- lead zirconium titanium oxide Pb₃Zr₂TiO₉ (space group Cm, no. 8): DFT (r2SCAN) hole mass (along b) 0.55 m_e, hole mass (at 4° from the normal to the bc plane) 0.58 m_e, hole mass (at 4° from c) 1.4 m_e
- barium arsenide Ba₃As₄ (space group Fdd2, no. 43): r2SCAN+rVV10 hole mass (along b) 0.82 m_e, hole mass (along a) 1.1 m_e, hole mass (along c) 1.3 m_e
- CuUO4 (space group P21/c): DFT (r2SCAN) hole mass (at 8° from the normal to the bc plane) 2.3 m_e, hole mass (along b) 4.3 m_e, hole mass (at 8° from c) 18 m_e
- PoSeS (space group P2₁/m, no. 11): r2SCAN+rVV10 hole mass (at 4° from [10−1]) 0.54 m_e, hole mass (at 4° from [101]) 0.66 m_e, hole mass (along b) 0.72 m_e
- C₁₁H₁₉NO₄ (space group P1, no. 1): r2SCAN+rVV10 hole mass (at 9° from b) 7.3 m_e, hole mass (at 5° from the normal to the ab plane) 22 m_e, hole mass (at 14° from a) 42 m_e
- FrAlS2 (space group C2/c): r2SCAN+rVV10 hole mass (along c) 1.2 m_e, hole mass (normal to the bc plane) 2.2 m_e
- manganese titanium oxide Mn₃Ti₅O₁₆ (space group Cm, no. 8): r2SCAN+U hole mass (along b) 5.9 m_e, hole mass (at 18° from [101]) 30 m_e
- RbAcS₂O₈ (space group P1̄, no. 2): DFT (r2SCAN) hole mass (at 5° from the normal to the bc plane) 8.1 m_e, hole mass (at 13° from [01−1]) 30 m_e